Simulation summary

We ran r2SCAN on TlVO2(SO4)·3H2O (space group P21) and found that its 11 component of the elastic stiffness tensor in Voigt notation is 143 GPa, its 12 component of the elastic stiffness tensor in Voigt notation is 15.7 GPa, its 13 component of the elastic stiffness tensor in Voigt notation is 27.0 GPa, its 22 component of the elastic stiffness tensor in Voigt notation is 44.8 GPa, its 23 component of the elastic stiffness tensor in Voigt notation is 20.7 GPa and its 33 component of the elastic stiffness tensor in Voigt notation is 50.7 GPa.
We ran r²SCAN+rVV10 on Cs2RbScCl6 (space group Fm-3m) and found that its mean Cs Bader volume is 42.5 Å³, its mean Rb Bader volume is 24.9 Å³, its mean Sc Bader volume is 9.4 Å³ and its mean Cl Bader volume is 35.5 Å³.
When C20H13ClS (space group P-1) is calculated with r²SCAN+rVV10, the convex hull distance ΔE_hull is 169 meV atom⁻¹, the atomization energy per atom is 5.38 eV per atom and the mass per unit volume is 1.45 g/cc.
When SrPtH3 (space group C2/c) is calculated with r2SCAN, the convex hull distance ΔE_hull is 12 meV atom⁻¹, the atomization energy per atom is 3.56 eV per atom, the mass per unit volume is 7.27 g/cc and the ΔEf with SOC is -0.653 eV per atom.
We ran r2SCAN on Y5Sc3 (space group Cmmm) and found that its ħω_p is 2.17 eV, its root mean square (RMS) electron velocity on the Fermi surface is 2.02 ×10⁵ m/s, its ρ0λ product is 23.4 ×10⁻¹⁶ Ω m², its lowest Drude plasma frequency is 1.83 eV, its maximum plasma frequency is 2.36 eV and its resistivity–mean free path product along the best axis is 20.3 ×10⁻¹⁶ Ω m².
When La3Pt4Au2 (space group C2/m) is calculated with r2SCAN, the shortest Pt–Pt bond length is 2.66 Å, the distance between the nearest platinum and gold atoms is 2.70 Å and the distance between the nearest lanthanum and platinum atoms is 3.09 Å.
We ran r2SCAN on CaPd4Cu2 (space group I4/mmm) and found that its absolute value of eQV_zz/h at the palladium nucleus is 95.7 MHz, its max. NQR freq. (Pd) is 27.6 MHz, its zz component of the Cu electric-field-gradient tensor in its principal axis system is 0.32 ×10²¹ V/m², its copper electric field gradient (EFG) asymmetry parameter is 0.00, its absolute value of eQV_zz/h at the copper nucleus is 1.72 MHz and its max. NQR freq. (Cu) is 0.860 MHz.
We ran r2SCAN on 193Ir Mössbauer spectroscopy of VFe3Ir12 (space group P4/mmm) and found that its ⟨δ⟩ relative to Ir metal is 0.47 mm/s.
We ran r2SCAN on Mg3TiRh4 (space group P4/mmm) and found that its cell volume per atom is 15 Å³ per atom.
We ran r²SCAN + SOC on BaIn2Se2S2 (space group Cccm) and found that its spin-splitting energy ΔE (VB) is 0.00 meV, its valence-band spin-splitting constant is 0.00 eV Å, its spin splitting ΔCB is 0.00 meV and its coefficient α of the linear-in-k spin splitting in the conduction band is 0.00 eV Å.
When Na3Ni5O10 (space group P-1) is calculated with r²SCAN+U shifted to the HSE06 gap, the n (λ = 589 nm, E at 28° to b) is 2.24, the index of refraction at 589 nm for light polarized 47° from the c-axis is 2.89 and the index of refraction at 589 nm along a principal axis tilted 5° from a is 3.06.
When C6H10INO2 (space group P-1) is calculated with r²SCAN+rVV10, the zz component of the N electric-field-gradient tensor in its principal axis system is -8.71 ×10²¹ V/m², the nitrogen electric field gradient (EFG) asymmetry parameter is 0.28, the absolute value of eQV_zz/h at the nitrogen nucleus is 4.31 MHz, the max. NQR freq. (N) is 3.53 MHz, the zz component of the I electric-field-gradient tensor in its principal axis system is 96.4 ×10²¹ V/m² and the iodine electric field gradient (EFG) asymmetry parameter is 0.01.